Calculated properties

crystal & case & theory & remark & ⁶⁷Zn NQCC (C_Q) [MHz] & quadrupolar asymmetry \\
\hline
low-density a-InGaZnO₄ (ρ = 4.75 g/cm³) & Zn atom (bonded to 4 O; 3.73 Å from the defect) at an O vacancy (charge 0; the missing O was bonded to 2 Ga and 1 Zn; nearest metals Ga at 2.1 Å, Ga at 2.4 Å, Zn at 2.6 Å, In at 3.6 Å and In at 3.6 Å) & r2SCAN meta-GGA & such values missed their lab check; a learned potential made the glass & -29.3 & 0.65 \\